Calculated properties

Formula  Space group  System  Functional  Remark  Result
diamond-cubic germanium  -  substitutional Mn impurity (Mn_Ge), at the measured lattice, charge -1, spin 2, about Cs symmetry, nucleus: Ge with 3 Ge at 2.43 to 2.44 Å and 1 Mn at 2.46 Å, 2.46 Å from the atom with the most spin  DD-PBE0 on HSE06 geometries  the isotropic part lacks core polarization  isotropic component of the germanium-73 hyperfine tensor 1.11 MHz; anisotropic ⁷³Ge hyperfine coupling constant b (A∥ = a + 2b) 0.23 MHz
aqueous reaction of water with the SiGe model cluster GeH₂(SiH₃)-SiH₃ that breaks the Ge–Si bond  -  6 additional explicit water molecules, pure water, direct pathway without an adduct  LC-ωPBE-D3(BJ)/SMD//B3LYP-D4  this method missed its lab check; the change with temperature is unreliable; rough, as its top isn't a saddle; ωB97M-V's barriers for Ge and SiGe are far above those from measured etch rates  per-bond log10 TST rate (rate in s⁻¹) in water alone at T = 80 °C -18.0; per-bond log10 TST rate (rate in s⁻¹) in water alone at T = 160 °C -14.0
beta-gallium oxide  -  Fe–Ca complex (Fe_Ga–Ca_Ga), charge -1, spin 5/2, on the Ga site with 6 O at a mean 2.00 Å and the Ga site with 6 O at a mean 2.00 Å, about C1 symmetry, nucleus: O with 2 Ga at 1.82 to 1.92 Å and 1 Fe at 1.98 Å, 1.98 Å from the atom with the most spin  DD-PBE0 on HSE06 geometries  the sign means little, as η is near 1  electric quadrupole interaction constant eQV_zz/h of O-17 4.18 MHz
cubic HfC (hafnium carbide)  No. 225  Ge atom occupying a C lattice site (Ge_C), chemical potentials bounded by the elemental phases or spontaneous vacancy formation, competing compounds not considered  PBEsol on r2SCAN geometries  not checked against measurements  heat of solution of bulk germanium at the Hf-rich limit 1.97 eV; heat of solution of bulk germanium at the C-rich limit 3.19 eV
amorphous In-Ga-Zn-O (In:Ga:Zn = 1:1:4)  -  Zn atom (bonded to 4 O; 3.46 Å from the defect) at an O vacancy holding two H (charge 0; as two H on metals; the missing O was bonded to 1 In, 1 Ga and 2 Zn; nearest metals Ga at 1.8 Å, Zn at 2.1 Å, In at 2.4 Å, Zn at 2.6 Å and Ga at 3.3 Å)  r2SCAN meta-GGA  not checked against measurements; a learned potential made the glass; with the core hole its sign may differ  initial-state Zn 1s core-level binding energy shift relative to the Zn average in the defect-free film -0.16 eV; change in the atom's initial-state Zn 1s binding energy on introducing the defect -0.02 eV
formation of solid MoSi₂ from Mo(C₆H₆)₂(g) and 2 SiH₂I₂(g) with release of C₆H₆(g), 3 C₂H₂(g) and 4 HI(g)  -  -  r2SCAN+rVV10//rev-vdW-DF2  this method missed its lab check, putting depositions too far uphill  electronic energy of reaction 6.97 eV; thermodynamic driving force as ΔG of reaction at 200 °C, each gas at 1 bar 3.00 eV; thermodynamic driving force as ΔG of reaction at 300 °C, each gas at 1 bar 2.26 eV; thermodynamic driving force as ΔG of reaction at 400 °C, each gas at 1 bar 1.52 eV
HfO₂ (amorphous, 6.7 surface OH per nm²)  -  surface O atom (bonded to 3 Hf, and to Si of the adsorbate; 2.5 Å below the adsorbate-free surface's top heavy atom) beside intact adsorbed SiH2, at a coverage of 0.84/nm²  HSE06 ΔSCF on r2SCAN+rVV10 geometries  its lab check passed, but had no case like this; one small patch, and a learned potential made the glass; at best metastable, as a reacted form is lower; a bond of the surface opens  O 1s binding energy (referenced to the vacuum level of the adsorbate-free surface, calibrated to one measured line) 535.14 eV; ΔE_B(O 1s) relative to the substrate line 0.79 eV
SiH₃CH₃* → CH₃* + SiH₃* step on Si-terminated C54 TiSi₂(111) at a CH₃CH(CH₃)O pre-coverage of 4.4 nm⁻²  -  1.36 nm² surface supercell  rev-vdW-DF2  this method missed its lab check on clean surfaces' barriers; the layer has a lower arrangement that the search missed; the surface itself rearranges; counts from the reactant's rearranged layer; the top may be too high, as its layer is in a higher form than the reactant's; the search may have missed a lower arrangement of the layer; it binds differently on the clean surface  transition-state energy relative to that on the clean surface, both referenced to the gas phase 1.36 eV
O₃/Ru(101̄5) with 1.8 preadsorbed C6H5C2H5 per nm²  -  1.69 nm² cell, PhEt: ethylbenzene  r2SCAN+rVV10//rev-vdW-DF2  the same calculation in rev-vdW-DF2 missed its lab check on clean surfaces; includes a transfer of charge that depends on the cell, and is probably overstated; an adsorbed state may be short-lived; only a state on top of the layer, and a chemisorbed one may have been missed; it may split as it lands  adsorption energy, with more negative values meaning stronger binding -1.30 eV
Mo(CH₂CHCHCH₂)₃* on O-precovered Mo(110), 9.1 O nm⁻²  -  1.75 nm² surface supercell  RPBE//rev-vdW-DF2  the same calculation in rev-vdW-DF2 missed its lab check on clean surfaces  adsorption energy, with more negative values meaning stronger binding 1.04 eV
AlN(10-10), with one OH on each top Al and one H on each top N  -  band of the Si-O stretch of O bonded to Al and Si (mixed with the Al-O stretch of O bonded to Al and Si; one mode per cell) at the reacting site after the step O-H* + SiMe3(NMe2) → O-SiMe3* + HNMe2, 0.9 nm² cell  DFT (PBEsol)  not checked against measurements; the product may have lower forms  integrated IR absorption intensity per cell, polarised along the surface normal 230 km/mol
bare θ-TaN(0001), ending in Ta  -  F atom (bonded to 3 Ta of the surface; one of 2 alike) of reacted MoF6 (split into F4Mo (on Ta) and 2 × F (on Ta)), at a coverage of 1.12/nm²  r2SCAN+rVV10  the surface is metastable, as it has a lower form; other products may be lower  smallest r(F–Ta) to a substrate atom 2.09 Å; d_max(F–Ta_surf) 2.34 Å; height relative to the topmost heavy atom of the surface before adsorption 1.3 Å
Ag(111) (clean surface)  -  ordered monolayer of the alcohol C12H26O (R-OH → RO* + ½ H2, R = dodecyl), grafting density 5.56 molecules/nm², 2 per simulation cell  r2SCAN+rVV10 on rev-vdW-DF2 geometries  this kind of calculation missed its lab check; such changes were mostly too negative  work-function modification Δϕ due to the coating -0.63 eV
amorphous In-Ga-Zn-O (In:Ga:Zn = 3:1:1)  -  O atom (bonded to 3 In; 3.71 Å from the defect) at an O vacancy with one H 2.2 Å away (charge -1; as H on metal; the missing O was bonded to 4 In; the metals nearest to the vacant site are In at 1.8 Å, In at 2.0 Å, In at 2.4 Å, In at 2.6 Å and In at 3.7 Å)  HSE06 on r2SCAN geometries  such values missed their lab check; a learned potential made the glass; it may ionize in a larger cell; metals trap two of the electrons, and in HSE06 such forms are almost never as stable as charge +1  electric quadrupole coupling constant C_Q of the O-17 nucleus 5.56 MHz
α-cristobalite SiO₂(101) with 4.9 Q³ silanols/nm²  -  C atom (in C6H16NSi; bonded to 3 H and C; one of 2 alike) of the adsorbed product of the step O-H* + SiMe3(NEt2) → O-SiMe2(NEt2)* + CH4, at a coverage of 0.61/nm²  r2SCAN ΔSCF on r2SCAN+rVV10 geometries  not checked against measurements; the product may have lower forms  core-level C 1s binding-energy shift (relative to C bonded to 3 H and C in gaseous SiMe3(NEt2)) 0.10 eV
hydroxylated monoclinic ZrO2(001), with 7.5 bridging OH per nm²  -  C atom (in C4H10Al; bonded to 3 H and C; one of 2 alike) of the adsorbed product of the step O-H* + AlEt3 → O-AlEt2* + C2H6, coverage 0.93 per nm²  r2SCAN on r2SCAN+rVV10 geometries  the product may have lower forms  Q_Bader of C (ground state) -0.01 e; net Bader charge of the core-ionized carbon atom, core-hole charge included -1.09 e; extra electrons in the adsorbate's Bader volumes with the core hole relative to the ground state (overestimate of charge transfer) 0.09; range of initial-state C 1s core-level shifts among like atoms (max − min) 0.33 eV
amorphous In-Ga-Zn-O (In:Ga:Zn = 1:4:1)  -  Ga atom (bonded to 4 O at 1.82 to 1.85 Å), defect-free, melt-quenched sample 6  LAK on r2SCAN geometries  such values missed their lab check; a learned potential made the glass; the sign means little, as η is near 1  ⁷¹Ga QCC (C_Q) -8.9 MHz
amorphous In-Ga-O with In:Ga = 2:1  -  O atom (bonded to 3 In; 3.24 Å from the defect) at an O vacancy holding one H (charge -1; as H on metal; the missing O was bonded to 2 In and 1 Ga; nearest metals Ga at 1.9 Å, In at 2.1 Å, In at 2.3 Å, In at 3.2 Å and Ga at 3.3 Å)  HSE06 on r2SCAN geometries  such values missed their lab check; a learned potential made the glass; metals trap two of the electrons, and in HSE06 such forms are almost never as stable as charge +1  electric quadrupole coupling constant C_Q of the O-17 nucleus 6.75 MHz
Si₀.₅Ge₀.₅(100) surface with OH bound to the Si atom and H to the Ge atom of each dimer, on alternating sides of the row  -  Si atom (in SiH3; bonded to 3 H, and to Si of the surface) of reacted Si2H6 (split into SiH3 (on Si) and H4OSi (with OH from the slab, with no bond to the surface)), at a coverage of 0.82/nm²  HSE06 ΔSCF on r2SCAN+rVV10 geometries  its lab check passed, but had no case like this; one random arrangement of the alloy; other products may be lower  Si 2p3/2 binding energy (referenced to the vacuum level of the adsorbate-free surface, calibrated to one measured line) 104.54 eV; ΔE_B(Si 2p3/2) relative to the substrate line 0.81 eV
Si(100)-(2×1), with one H on each dimer atom  -  band of the symmetric Si-O stretch of O bonded to C and Si (the higher in wavenumber of 2 such; one mode per cell) at the reacting site after the step Si-H* + SiPh(OMe)3 → Si-SiPh(OMe)2* + MeOH, 1.2 nm² cell  DFT (PBEsol)  not checked against measurements; the product may have lower forms  integrated IR absorption intensity per cell, polarised along the surface normal 0.7 km/mol
H interstitial in amorphous In-Ga-Zn-O (In:Ga:Zn = 2:1:2)  -  S5 (161-atom structural model)  r2SCAN + transition-state theory  a learned potential made the glass; the activation energy is too high, to judge by measurements  defect diffusivity at 100 °C in charge state +1, as log10(D in cm²/s) -20.2; defect diffusivity at 200 °C in charge state +1, as log10(D in cm²/s) -16.3
Re  P63/mmc  in tension along [0001], other stresses relaxed  r2SCAN meta-GGA  in r2SCAN the structure is unstable, or nearly so, even before it's strained  ε_trans along [21̄1̄0] at ε_axial = +1% -0.2 %; ε_trans along [21̄1̄0] at ε_axial = +2.5% -0.5 %; ε_trans along [21̄1̄0] at ε_axial = +5% -1.0 %; ε_trans along [21̄1̄0] at ε_axial = +7.5% -1.4 %; ε_trans along [21̄1̄0] at ε_axial = +10% -1.8 %; ε_trans along [21̄1̄0] at ε_axial = +12.5% -2.2 %
bare (0001) surface of α-Al₂O₃  -  surface O atom (bonded to 3 Al, and to N of the adsorbate; 0.2 Å below the adsorbate-free surface's top heavy atom) beside intact adsorbed NH, at a coverage of 0.73/nm²  r2SCAN+rVV10  -  smallest bonded O–Al distance 1.82 Å; largest bond length d(O–Al) 1.95 Å; bond length between surface O and adsorbate N 1.58 Å
aqueous [MoOF(OH)₃(H₂O)]⁻,H⁺/[MoF(OH)₄(H₂O)]⁻ couple (one e⁻)  -  -  ωB97M-V/C-PCM//B3LYP-D4 with no outer waters  the same calculation in ωB97M-V/SMD missed its lab check  standard reduction potential E° versus the standard hydrogen electrode -0.50 V